ordered Sn0.6Ge0.3Si0.1 [R3m] / MACE-MPA-0 (machine-learned potential) / bulk elastic modulus: 48 GPa